RbB5C in #83 by r2SCAN+rVV10 -> net spin moment 0.00 μB per atom
Ti5Sn2B8 in P-3m1 by r2SCAN+rVV10 -> ρ_calc 5.70 g cm⁻³, ΔE vs. competing phases 57 meV per atom, E_coh 6.37 eV per atom, density of states at the Fermi energy 0.20 per eV per atom